DFT results

Compound & System & Method & Remark & O 1s binding energy shift in the initial-state approximation, relative to the O mean in the pristine film [eV] & Initial-state ΔBE(O 1s) vs. the same atom without the defect [eV] \\
\hline
InGaZnO4 in the amorphous state & O atom (bonded to 1 Ga and 2 Zn; 2.93 Å from the defect) at interstitial H (charge -1; as H on metal; nearest metals Zn at 1.7 Å, Zn at 1.7 Å, In at 2.6 Å, Ga at 3.3 Å and Zn at 3.3 Å) & r²SCAN & not checked against measurements; a learned potential made the glass; usually not the lowest form at this charge; without the cell's charged background, about 0.2 eV higher per unit of positive charge; with the core hole its sign may differ & -0.46 & -0.08 \\